DFT results

Q: What does DFT (r2SCAN) give for a substitutional chromium atom in α-Ta (sublattice concentration 1/32)?
A: The density of states within about 0.4 eV of the Fermi level is 1.220 states/eV per atom.

Q: What does HLE17 give for Zr2N2S (P-3m1)?
A: The calculated smallest direct gap is 2.045 eV.

Task: estimate the DFT (PBEsol) result for a SrCaAu2Sn2(11-20) slab (P-3m1) (7.2-Å-thick slab).
Answer: calculated band gap 0.00 eV

Q: What does DFT (PBEsol) give for a neutral mercury vacancy defect in SrHgO2 (R-3m) (simulation box of 28 atoms)?
A: The net spin moment of the cell is 2 μB and the largest spin moment on one atom is 0.655 μB.